Computed values

At the HSE level, SnY₄SbS₂ [P2/m] shows an energy of formation of -1.6 eV per atom.
According to HSE, the (100) surface plane of Pd₂Au₈Ag intermetallic [C2/m] (film thickness 14.0 Å) (remark: doubtful) has a density of states within about 0.2 eV of the Fermi level of 0.271 states/eV per atom.
According to rev-vdW-DF2, the (001) surface plane of hafnium molybdenum germanide (HfMoGe) [Pnma] (film thickness 12.4 Å) has a density of states within about 0.2 eV of the Fermi level of 0.526 states/eV per atom.
According to OFR2, a neutral vacant Ni site in Fe₇Ni intermetallic [R3̄m] (supercell of 32 atoms, under iron-rich conditions) (remark: doubtful: it includes the strain energy of another functional's geometry) has a defect formation energy of 2.2 eV.